DFT results

Crystal; Functional; Remark; Result
glassy silicon boron oxynitride (Si0.73B0.27O1.032N0.556); r2SCAN with HSE06's shift; a learned potential made the glass; "calculated Tauc bandgap Eg 5.23 eV; real part of the refractive index at 633 nm 1.629"
glassy silicon-hydrogen (94 at.% Si and 6 at.% H, 2.215 g/cm3); r2SCAN+rVV10; a learned potential made the glass; "modulus of elasticity 108 GPa; average bond length 2.361 Å; energy of formation 0.263 eV/atom; calculated pressure -0.50 GPa"
amorphous Ge23As19Te58; a learned potential; -; "mass density 5.202 g/cm³; number density of atoms 29.85 atoms/nm³; mean coordination number ⟨r⟩ 2.744"
amorphous Ge40As6Se54; r2SCAN meta-GGA; a learned potential made the glass; εs 15.0
glassy S0.33Ge0.3Sb0.28Te0.09; r2SCAN+rVV10; a learned potential made the glass; "mass density 4.733 g/cm³; modulus of elasticity 31.1 GPa; mean coordination 2.92; average bond length 2.555 Å; energy of formation -0.0677 eV/atom"
amorphous Ge33Te67; a learned potential; -; "mass density 5.317 g/cm³; number density of atoms 29.25 atoms/nm³; mean coordination number ⟨r⟩ 2.789"
glassy boron aluminum oxynitride (B0.56Al0.44O0.947N0.368); r2SCAN with HSE06's shift; a learned potential made the glass; "calculated Tauc bandgap Eg 5.30 eV; real part of the refractive index at 633 nm 1.695"
amorphous Ta78Hf13Zr9 oxide; r2SCAN+rVV10; a learned potential made the glass; "mass density 7.808 g/cm³; modulus of elasticity 111 GPa; ⟨CN_cation⟩ 5.97; average bond length 2.006 Å; energy of formation -3.16 eV/atom"